DFT results

According to DD-RSH-CAM, a lead substitutional on zinc (Pb_{Zn}) in cubic zinc(II) selenide (remark: spin-orbit coupling matters here, and is left out) has a (2+/+) charge transition level above the VBM of 0.85 eV, a (2+/+) charge transition level below the CBM of 2.23 eV, a (+/0) charge transition level above the VBM of 1.34 eV and a donor ionization energy (+/0) of 1.74 eV.

At the r2SCAN+rVV10 level, an SnS-type monolayer of PbSnSSe (Sn and S above, Pb and Se below) (relaxed from a polar start) (remark: not checked against measurements; another form is lower than the polar one) shows a Pb–S bond distance, Pb coordination number 5 of 2.66 angstrom, a min. Pb-Se bond length (Pb CN 5) of 2.94 angstrom, a largest Pb-Se separation within the 5-atom coordination shell of Pb of 3.16 angstrom, a min. Sn-S bond length (Sn CN 5) of 2.71 angstrom, a largest Sn-S separation within the 5-atom coordination shell of Sn of 3.43 angstrom and a Sn–Se bond distance, Sn coordination number 5 of 2.71 angstrom.

According to DFT (r2SCAN), an O atom (bonded to 2 In, 1 Ga and 1 Zn; 3.40 Å from the defect) at an O vacancy (charge 0; the missing O was bonded to 2 In and 2 Ga; nearest metals Ga at 1.6 Å, In at 1.8 Å, In at 2.5 Å, Ga at 2.8 Å and Zn at 2.9 Å) in a-In–Ga–Zn–O with cation ratio In:Ga:Zn = 2:3:1 (remark: such values missed their lab check; a learned potential made the glass) has a ¹⁷O quadrupole coupling C_Q (eQV_zz/h) of 1.87 MHz and a ηQ of 0.14.

At the r2SCAN+rVV10//rev-vdW-DF2 level, TiCpCl3 adsorbed on Al-terminated Al3Ti(110) precovered with 2.9 CH3CH(CH2)CH3 per nm² (1.4 nm² surface supercell) (remark: the same calculation in rev-vdW-DF2 missed its lab check on clean surfaces; the program warned about an electronic state; may include the slab's own magnetism; the search may have missed a lower arrangement of the layer) shows an E_ads − E_ads(clean surface), positive if weaker of 0.14 eV.